Simulation summary

[PBEsol+SOC] ZrCdGa2 [P4/mmm, tetragonal] (remark: doubtful): mean Fermi velocity = 7.424 10⁵ m/s
[DFT-HSE06] Sc2AgGa [Fm-3m, cubic]: mean Fermi velocity = 4.685 10⁵ m/s